When Mn-doped ZnO (P63mc, 6.25% of Zn sites substituted, 2.6×10²¹ cm⁻³) (neutral dopants on a regular lattice, r2SCAN cell of the dopant-free crystal, SOC off) is calculated with HSE06 on r²SCAN geometries (remark: not checked against measurements), the ΔE$_C$ on doping (host-core aligned) is 0.061 eV, the remaining spectral weight at the bottom of the conduction band is 99 %, the Mn character at the bottom of the conduction band is 2.2 % and the CBM exchange splitting ΔE$_{ex}$ (minority − majority) is 0.075 eV.